Simulation summary

fcc Cu(111)/β-Lu2Si2O7(110)
functional: r2SCAN+rVV10
shortest interfacial contact distance: 2.10 Å
interfacial dipole: 0.95 eV

P42/mnm IrO2(100) on P212121 Ag2GeO3(011)
functional: r2SCAN+rVV10
shortest interfacial contact distance: 1.99 Å
interfacial dipole: 1.06 eV

cubic LaTe(100)/hexagonal SrAgP(10-12)
functional: r2SCAN+rVV10
shortest interfacial contact distance: 2.79 Å
interfacial dipole: 0.07 eV

bcc K(100)/rock-salt MgO(100)
functional: r2SCAN+rVV10
shortest interfacial contact distance: 3.11 Å
interfacial dipole: 0.38 eV

rhombohedral PdCoO2(01-12)/orthorhombic AgCu2PS4(110)
functional: r2SCAN+rVV10
shortest interfacial contact distance: 1.91 Å
interfacial dipole: 0.28 eV

hexagonal AuSn(10-10)/trigonal MgBe2N2(10-11)
functional: r2SCAN+rVV10
shortest interfacial contact distance: 2.46 Å
interfacial dipole: 1.25 eV

P63/mmc Lu(0001) on Pn-3m SiC2N4(111)
functional: r2SCAN+rVV10
shortest interfacial contact distance: 2.30 Å
interfacial dipole: 0.21 eV

rock-salt ErAs(100)/zinc-blende ZnTe(100)
functional: r2SCAN+rVV10
shortest interfacial contact distance: 2.44 Å
interfacial dipole: -0.61 eV

rutile IrO2(110)/tetragonal BaTiO3(100)
functional: r2SCAN+rVV10
shortest interfacial contact distance: 1.91 Å
interfacial dipole: 0.60 eV

hexagonal MoC(10-10)/orthorhombic BaMgF4(010)
functional: r2SCAN+rVV10
shortest interfacial contact distance: 2.90 Å
interfacial dipole: 0.13 eV

cubic Mo3Ga(100)/orthorhombic AlGaN2(010) [wurtzite (10-10)]
functional: r2SCAN+rVV10
shortest interfacial contact distance: 2.01 Å
interfacial dipole: -0.09 eV

orthorhombic RuB2(001)/tetragonal CdSnAs2(110)
functional: r2SCAN+rVV10
shortest interfacial contact distance: 2.08 Å
interfacial dipole: -1.28 eV

tetragonal TiAl(110)/tetragonal AlGaAs2(001) [zincblende (100)]
functional: r2SCAN+rVV10
shortest interfacial contact distance: 2.65 Å
interfacial dipole: -0.54 eV

tetragonal TiAl(110)/cubic GaAs(100)
functional: r2SCAN+rVV10
shortest interfacial contact distance: 2.53 Å
interfacial dipole: -1.60 eV

Fm-3m Ac(100) on Pm-3m PbTiO3(100)
functional: r2SCAN+rVV10
shortest interfacial contact distance: 2.58 Å
interfacial dipole: -0.86 eV

tetragonal MoSi2(001)/anti-Ruddlesden-Popper Ca4P2O(001)
functional: r2SCAN+rVV10
shortest interfacial contact distance: 2.51 Å
interfacial dipole: 2.35 eV